First-principles data

Compound  Symmetry  Method  Log moment slope with log volume  Hydrostatic bulk modulus [GPa]
W2CrB2  P4/mbm, No. 127  DFT (r2SCAN)  12.7  329
ordered VFe2Ge0.5Si0.5  P4/mmm, No. 123  DFT (r2SCAN)  2.71  193
VPt2Zn  P4/mmm, No. 123  DFT (r2SCAN)  1.79  204
MnRhIrPt  Pmmm, No. 47  DFT (r2SCAN)  0.67  245